Compound; System; Functional; Remark; Result
gaseous tin tetrafluoride (SnF4); Sn atom (bonded to 4 F), one molecule in free space; RPBE ΔSCF on r2SCAN+rVV10 geometries; -; core-level Sn 3d5/2 binding-energy shift (relative to Sn bonded to 4 C in gaseous SnMe4) 4.64 eV
SiO2(101) (α-cristobalite, single SiOH: 4.9 nm⁻²); "Sn atom (in C4H13N2Sn; bonded to H and 2 N, and to O of the surface) of the adsorbed product of the step O-Sn(NMe2)3* → O-SnH(NMe2)2* + MeN=CH2 (earlier: Sn(NMe2)4 binds at O-H and loses NMe2 as HNMe2), surface coverage 0.61 nm⁻²"; PBEsol ΔSCF on r2SCAN+rVV10 geometries; "not checked against measurements; the product may have lower forms"; core-level Sn 3d5/2 binding-energy shift (relative to Sn bonded to 4 N in gaseous Sn(NMe2)4) 1.60 eV
amorphous HfO2 surface at a coverage of 6.7 OH per nm²; "Sn atom (in C8H25N4Sn; bonded to 4 N, and to 2 O of the surface) of reacted Sn(NMe2)4 (turned into C8H25N4Sn (with H from the slab, on Hf and O)), surface coverage 0.84 nm⁻²"; r2SCAN ΔSCF on r2SCAN+rVV10 geometries; "not checked against measurements; one small patch, and a learned potential made the glass; other products may be lower"; "core-level Sn 3d5/2 binding-energy shift (relative to Sn bonded to 4 N in gaseous Sn(NMe2)4) -0.34 eV; initial-state part of the Sn 3d5/2 shift (relative to Sn bonded to 4 N in gaseous Sn(NMe2)4) 0.55 eV; final-state (screening) part of the Sn 3d5/2 shift (relative to Sn bonded to 4 N in gaseous Sn(NMe2)4) -0.89 eV"
Mo(110), with half a layer of O in threefold hollows (2×1); Sn atom (bonded to 4 N, and to 2 O of the surface) of intact adsorbed Sn(NMe2)4, coverage 0.89 per nm²; RPBE ΔSCF on r2SCAN+rVV10 geometries; not checked against measurements; core-level Sn 3d5/2 binding-energy shift (relative to Sn bonded to 4 N in gaseous Sn(NMe2)4, after adding the adsorbate-free surface's work function) -0.37 eV
Ir(111), with a quarter layer of O in fcc hollows (2×2); Sn atom (bonded to 4 N, and to O and Ir of the surface) of intact adsorbed Sn(NMe2)4, coverage 0.98 per nm²; r2SCAN ΔSCF on r2SCAN+rVV10 geometries; "not checked against measurements; partly dissociated, with a bond stretched by over 18%"; "core-level Sn 3d5/2 binding-energy shift (relative to Sn bonded to 4 N in gaseous Sn(NMe2)4, after adding the adsorbate-free surface's work function) -0.44 eV; initial-state part of the Sn 3d5/2 shift (relative to Sn bonded to 4 N in gaseous Sn(NMe2)4, after adding the adsorbate-free surface's work function) 1.85 eV; final-state (screening) part of the Sn 3d5/2 shift (relative to Sn bonded to 4 N in gaseous Sn(NMe2)4, after adding the adsorbate-free surface's work function) -2.29 eV"
gaseous tris(dimethylamido)(methyl)tin (SnMe(NMe2)3); Sn atom (bonded to 3 N and C), isolated molecule; r2SCAN ΔSCF on r2SCAN+rVV10 geometries; -; "core-level Sn 3d5/2 binding-energy shift (relative to Sn bonded to 4 C in gaseous SnMe4) 0.20 eV; initial-state part of the Sn 3d5/2 shift (relative to Sn bonded to 4 C in gaseous SnMe4) 0.37 eV; final-state (screening) part of the Sn 3d5/2 shift (relative to Sn bonded to 4 C in gaseous SnMe4) -0.17 eV"
gaseous tetrakis(tert-butoxo)tin (Sn(OtBu)4); Sn atom (bonded to 4 O), one molecule in free space; r2SCAN ΔSCF on r2SCAN+rVV10 geometries; -; "core-level Sn 3d5/2 binding-energy shift (relative to Sn bonded to 4 C in gaseous SnMe4) 0.92 eV; initial-state part of the Sn 3d5/2 shift (relative to Sn bonded to 4 C in gaseous SnMe4) 1.01 eV; final-state (screening) part of the Sn 3d5/2 shift (relative to Sn bonded to 4 C in gaseous SnMe4) -0.09 eV"
bare RuAl(110); Sn atom (bonded to 3 Cl, and to Ru of the surface) of intact adsorbed SnCl4, coverage 1.00 per nm²; PBEsol ΔSCF on r2SCAN+rVV10 geometries; "not checked against measurements; partly dissociated, with a bond stretched by over 18%; at best metastable, as a reacted form is lower"; EB(Sn 3d5/2) + Φ(adsorbate-free surface) − EB(Sn 3d5/2 of Sn bonded to 4 Cl in gas-phase SnCl4) -4.21 eV
gaseous tin tetrachloride (SnCl4); Sn atom (bonded to 4 Cl), isolated molecule; RPBE ΔSCF on r2SCAN+rVV10 geometries; -; core-level Sn 3d5/2 binding-energy shift (relative to Sn bonded to 4 C in gaseous SnMe4) 3.55 eV
Si(100)-(2×1):H with H–Si–Si–H dimers; "Sn atom (in Cl3Sn; bonded to 3 Cl, and to Si of the surface) of reacted SnCl4 (split into Cl3Sn (on Si) and Cl (on Si)), surface coverage 0.85 nm⁻²"; HSE06 ΔSCF on r2SCAN+rVV10 geometries; "not checked against measurements; other products may be lower"; Sn 3d5/2 chemical shift referenced to the tin atom bonded to 4 Cl in the free SnCl4 molecule -3.38 eV
gaseous bis(1-dimethylamino-2-methyl-2-propoxo)tin (Sn(dmamp)2); Sn atom (bonded to 2 O and 2 N), one molecule in free space; r2SCAN ΔSCF on r2SCAN+rVV10 geometries; -; "core-level Sn 3d5/2 binding-energy shift (relative to Sn bonded to 4 C in gaseous SnMe4) -0.58 eV; initial-state part of the Sn 3d5/2 shift (relative to Sn bonded to 4 C in gaseous SnMe4) -0.43 eV; final-state (screening) part of the Sn 3d5/2 shift (relative to Sn bonded to 4 C in gaseous SnMe4) -0.15 eV"
O(2×2)/Ru(0001) surface with hcp-site O at 1/4 ML coverage; "Sn atom (in C6H18N3Sn; bonded to 3 N, and to 2 Ru of the surface) of reacted Sn(NMe2)4 (split into C6H18N3Sn (on Ru) and C2H6N (on Ru)), surface coverage 0.99 nm⁻²"; r2SCAN ΔSCF on r2SCAN+rVV10 geometries; "not checked against measurements; other products may be lower"; "core-level Sn 3d5/2 binding-energy shift (relative to Sn bonded to 4 N in gaseous Sn(NMe2)4, after adding the adsorbate-free surface's work function) -0.72 eV; initial-state part of the Sn 3d5/2 shift (relative to Sn bonded to 4 N in gaseous Sn(NMe2)4, after adding the adsorbate-free surface's work function) 1.67 eV; final-state (screening) part of the Sn 3d5/2 shift (relative to Sn bonded to 4 N in gaseous Sn(NMe2)4, after adding the adsorbate-free surface's work function) -2.39 eV"
hydroxyl-covered (0001) face of alpha-Al2O3 bearing 15.3 bridged OH groups per square nanometre; Sn atom (bonded to 4 F, and to 2 O of the surface) of intact adsorbed SnF4, surface coverage 0.73 nm⁻²; PBEsol ΔSCF on r2SCAN+rVV10 geometries; "not checked against measurements; at best metastable, as a reacted form is lower; a bond of the surface opens"; Sn 3d5/2 chemical shift referenced to the tin atom bonded to 4 F in the free SnF4 molecule -4.93 eV
gaseous tin tetrabromide (SnBr4); Sn atom (bonded to 4 Br), one molecule in free space; PBEsol ΔSCF on r2SCAN+rVV10 geometries; -; core-level Sn 3d5/2 binding-energy shift (relative to Sn bonded to 4 C in gaseous SnMe4) 3.07 eV
bare NiAl(110); "Sn atom (in ClSn; bonded to Cl, and to Ni of the surface) of reacted SnCl4 (split into Cl3Sn (on Al and Ni) and Cl (on Al and Ni)), coverage 1.08 per nm²"; r2SCAN ΔSCF on r2SCAN+rVV10 geometries; "not checked against measurements; other products may be lower"; "EB(Sn 3d5/2) + Φ(adsorbate-free surface) − EB(Sn 3d5/2 of Sn bonded to 4 Cl in gas-phase SnCl4) -4.49 eV; initial-state component of the Sn 3d5/2 XPS chemical shift with respect to Sn coordinated by 4 Cl in gaseous SnCl4, after addition of the adsorbate-free substrate's work function -1.69 eV; final-state (FS) term of the Sn 3d5/2 CLS (ref. Sn bound to 4 Cl in SnCl4 gas, adsorbate-free surface WF added) -2.80 eV"